{"formula": "reduced-density amorphous InGaZnO4 (ρ = 5.53 g cm⁻³)", "case": "O atom (bonded to 4 Zn; to 5 Zn without the defect; 3.62 Å from the defect) at an O vacancy (charge +2; the missing O was bonded to 1 In, 2 Ga and 1 Zn; nearest metals In at 2.4 Å, Ga at 2.5 Å, Zn at 2.5 Å, Ga at 2.7 Å and Ga at 3.3 Å)", "xc": "HSE06 on r2SCAN geometries", "remark": "such values missed their lab check; a learned potential made the glass", "quadrupole coupling C_Q of ¹⁷O [MHz]": 1.74}
{"formula": "amorphous mixed oxide of indium, gallium and zinc in the atomic proportions 1:3:2", "case": "O atom (bonded to 1 In, 2 Ga and 1 Zn; to 2 Ga and 1 Zn without the defect; 3.67 Å from the defect) at an O vacancy holding two H (charge 0; as two H on metals; the missing O was bonded to 2 In, 1 Ga and 1 Zn; nearest metals In at 1.6 Å, Ga at 1.8 Å, Zn at 2.7 Å, In at 3.3 Å and Ga at 3.8 Å)", "xc": "HSE06 on r2SCAN geometries", "remark": "such values missed their lab check; a learned potential made the glass; the structure isn't a minimum in HSE06; includes a lasting rearrangement of the glass", "quadrupole coupling C_Q of ¹⁷O [MHz]": 3.01}
{"formula": "amorphous mixed oxide of indium, gallium and zinc in the atomic proportions 2:1:2", "case": "O atom (bonded to 3 In and 1 Zn; 2.83 Å from the defect) at an O vacancy holding two H (charge 0; as two H on metals; the missing O was bonded to 2 In, 1 Ga and 1 Zn; nearest metals Zn at 1.9 Å, In at 2.2 Å, Ga at 2.3 Å, In at 2.6 Å and Zn at 3.1 Å)", "xc": "HSE06 on r2SCAN geometries", "remark": "such values missed their lab check; a learned potential made the glass; includes a lasting rearrangement of the glass", "quadrupole coupling C_Q of ¹⁷O [MHz]": 3.20}
{"formula": "amorphous ternary oxide containing indium and gallium in a mole ratio of 3 to 1", "case": "O atom (bonded to 4 In; 3.41 Å from the defect) at an O vacancy (charge 0; the missing O was bonded to 3 In; nearest metals In at 1.7 Å, In at 2.0 Å, In at 2.1 Å, In at 3.7 Å and In at 3.7 Å)", "xc": "r2SCAN meta-GGA", "remark": "such values missed their lab check; a learned potential made the glass; the structure isn't a minimum in HSE06; it may ionize in a larger cell", "quadrupole coupling C_Q of ¹⁷O [MHz]": -1.17, "field-gradient asymmetry η": 0.13}
{"formula": "a-In2O3", "case": "O atom (bonded to 4 In at 2.06 to 2.57 Å), undefected host, quenched structure no. 3", "xc": "LAK on r2SCAN geometries", "remark": "such values missed their lab check; a learned potential made the glass", "quadrupole coupling C_Q of ¹⁷O [MHz]": 3.03}
{"formula": "amorphous ternary oxide containing indium and zinc in a mole ratio of 1 to 3", "case": "O atom (bonded to 2 In and 2 Zn; 2.72 Å from the defect) at interstitial H (charge -1; as H on metal; nearest metals Zn at 1.7 Å, Zn at 1.7 Å, In at 2.6 Å, Zn at 2.8 Å and Zn at 3.0 Å)", "xc": "LAK on r2SCAN geometries", "remark": "such values missed their lab check; a learned potential made the glass; usually not the lowest form at this charge; includes a lasting rearrangement of the glass", "quadrupole coupling C_Q of ¹⁷O [MHz]": 2.98}
{"formula": "amorphous mixed oxide of indium, gallium and zinc in the atomic proportions 1:1:2", "case": "O atom (bonded to 1 In and 2 Ga; 3.34 Å from the defect) at an O vacancy holding one H (charge -1; as H on metal; the missing O was bonded to 1 In, 1 Ga and 2 Zn; nearest metals Zn at 1.9 Å, Zn at 1.9 Å, In at 2.5 Å, Ga at 2.9 Å and In at 3.4 Å)", "xc": "HSE06 on r2SCAN geometries", "remark": "such values missed their lab check; a learned potential made the glass; it may ionize in a larger cell; metals trap two of the electrons, and in HSE06 such forms are almost never as stable as charge +1; includes a lasting rearrangement of the glass", "quadrupole coupling C_Q of ¹⁷O [MHz]": 4.60}
{"formula": "amorphous mixed oxide of indium, gallium and zinc in the atomic proportions 3:1:1", "case": "O atom (bonded to 3 In; to 3 In and 1 Zn without the defect; 1.83 Å from the defect) at an O vacancy (charge +2; the missing O was bonded to 3 In; nearest metals In at 2.1 Å, In at 2.2 Å, In at 2.3 Å, In at 3.2 Å and In at 3.3 Å)", "xc": "LAK on r2SCAN geometries", "remark": "such values missed their lab check; a learned potential made the glass; the sign means little, as η is near 1", "quadrupole coupling C_Q of ¹⁷O [MHz]": -3.79}
{"formula": "amorphous In-Ga-Zn oxide (In:Ga:Zn = 10:1:1)", "case": "O atom (bonded to 3 In at 2.10 to 2.13 Å), defect-free, quenched sample 1", "xc": "LAK on r2SCAN geometries", "remark": "such values missed their lab check; a learned potential made the glass", "quadrupole coupling C_Q of ¹⁷O [MHz]": 5.53}
{"formula": "amorphous mixed oxide of indium, gallium and zinc in the atomic proportions 2:2:1", "case": "O atom (bonded to 3 In and 1 Ga at 1.93 to 2.35 Å), undefected host, quenched structure no. 8", "xc": "r2SCAN with semicore states", "remark": "such values missed their lab check; a learned potential made the glass", "quadrupole coupling C_Q of ¹⁷O [MHz]": 2.76}
{"formula": "amorphous ternary oxide containing indium and zinc in a mole ratio of 1 to 1", "case": "O atom (bonded to 2 In and 2 Zn; 2.93 Å from the defect) at an O vacancy (charge +2; the missing O was bonded to 3 In; nearest metals In at 1.9 Å, In at 2.1 Å, In at 2.6 Å, Zn at 2.9 Å and Zn at 3.3 Å)", "xc": "r2SCAN meta-GGA", "remark": "such values missed their lab check; a learned potential made the glass; the sign means little, as η is near 1", "quadrupole coupling C_Q of ¹⁷O [MHz]": -1.73, "field-gradient asymmetry η": 0.90}
{"formula": "amorphous In-Zn oxide (In:Zn = 1:2)", "case": "O atom (bonded to 2 In and 2 Zn; 3.19 Å from the defect) at an O vacancy (charge +2; the missing O was bonded to 2 In and 2 Zn; nearest metals In at 2.2 Å, Zn at 2.3 Å, Zn at 2.4 Å, In at 2.6 Å and Zn at 3.4 Å)", "xc": "r2SCAN meta-GGA", "remark": "such values missed their lab check; a learned potential made the glass; includes a lasting rearrangement of the glass", "quadrupole coupling C_Q of ¹⁷O [MHz]": 1.92, "field-gradient asymmetry η": 0.62}